DFT results

the gas-phase oxidative addition Co(CH2CHCH2)(CO)2 + CH3CH2I → Co(CH2CHCH2)(C2H5)I(CO)2 by ωB97M-V//ωB97X-D3(BJ) => Eckart κ(T) for the highest transition state at T = 100 °C 1.1, Eckart κ(T) for the highest transition state at T = 200 °C 1.1, Eckart κ(T) for the highest transition state at T = 300 °C 1, Eckart κ(T) for the highest transition state at T = 400 °C 1
gas-phase addition WO2Cl2 + SiCl(CH3)3 → WO(Si(CH3)3(O))Cl3 by ωB97M-V//ωB97X-D3(BJ) => Eckart κ(T) for the highest transition state at T = 100 °C 1, Eckart κ(T) for the highest transition state at T = 200 °C 1, Eckart κ(T) for the highest transition state at T = 300 °C 1, Eckart κ(T) for the highest transition state at T = 400 °C 1